Computed values

LDA on rescaled PBEsol geometries predicts that a kink in the B step (close-packed, with a triangular microfacet) on the (111) surface of Pt [Fm-3m] (unreconstructed, from the vicinal (17 19 9) surface with kinks 12.5 Å apart and terraces 8.0 Å wide) (remark: the same calculation in r2SCAN+rVV10 missed its lab check; not converged with the slab's thickness or the k-mesh) has a kink formation energy of 270 meV, a mean distance between thermal kinks (estimated at 25 °C for independent kinks) of 5000 nm, a mean distance between thermal kinks (estimated at 200 °C for independent kinks) of 100 nm and a mean distance between thermal kinks (estimated at 400 °C for independent kinks) of 15 nm.
LDA on rescaled PBEsol geometries gives a step-edge kink (close-packed B step with triangular microfacets) on the (111) facet of cubic rhodium metal [Fm-3m] (unreconstructed, from the vicinal (9 11 5) surface with kinks 6.7 Å apart and terraces 7.7 Å wide) (remark: the same calculation in r2SCAN+rVV10 missed its lab check) a kink formation energy of 303 meV, a mean distance between thermal kinks (estimated at 25 °C for independent kinks) of 18000 nm, a mean distance between thermal kinks (estimated at 200 °C for independent kinks) of 230 nm and a mean distance between thermal kinks (estimated at 400 °C for independent kinks) of 25 nm.